Calculations on Ta2RhTe6 [C2/m] with r2SCAN+rVV10 yield a nearest neighbours (Rh–Te) of 2.63 Å and a nearest neighbours (Ta–Te) of 2.75 Å. Calculations on tetragonal Ba4 Sb1 Te2 [I4_1/amd, #141] with r2SCAN+rVV10 yield a nearest neighbours (Ba–Te) of 3.41 Å and a nearest neighbours (Ba–Sb) of 3.48 Å. With r2SCAN+rVV10, we obtain for orthorhombic Cl3 F3 N3 P3 [Cmc2_1, #36] a nearest neighbours (P–F) of 1.54 Å, a nearest neighbours (P–N) of 1.58 Å and a nearest neighbours (P–Cl) of 1.99 Å. Calculations on cubic F6 In1 La1 [Fm-3m, #225] with DFT (r2SCAN) yield a nearest neighbours (In–F) of 2.08 Å and a nearest neighbours (La–F) of 2.33 Å. With DFT (r2SCAN), we obtain for orthorhombic Cl1 Cu1 La1 Nb2 O7 [Pbam, #55] a nearest neighbours (Nb–O) of 1.77 Å, a nearest neighbours (Cu–O) of 1.85 Å, a nearest neighbours (Cu–Cl) of 2.38 Å and a nearest neighbours (La–O) of 2.48 Å. With DFT (r2SCAN), we obtain for monoclinic Ag2 F6 Se1 [C2/m, #12] a nearest neighbours (Se–F) of 1.94 Å and a nearest neighbours (Ag–F) of 2.42 Å. Calculations on C10H20MgO12 [P-1] with r2SCAN+rVV10 yield a nearest neighbours (H–O) of 0.97 Å, a nearest neighbours (H–C) of 1.08 Å, a nearest neighbours (C–O) of 1.26 Å and a nearest neighbours (Mg–O) of 2.04 Å. Calculations on monoclinic H3 K1 O6 Se2 [P2_1/c, #14] with r2SCAN+rVV10 yield a nearest neighbours (H–O) of 1.00 Å, a nearest neighbours (Se–O) of 1.65 Å and a nearest neighbours (K–O) of 2.69 Å.